We ran r²SCAN on TiIrSi in Pnma, no. 62 (+1% uniaxial strain along [001], other dimensions held) and found that its density of states within about 0.4 eV of the Fermi energy is 0.619 states/eV per atom, its total energy per atom referenced to zero strain is 1.690 meV per atom and its uniaxial tensile stress (negative in compression) is 4.008 GPa.
When VAu in P4/mmm, no. 123 is calculated with GGA-PBEsol, the magnetic moment is 0.00 μB per atom.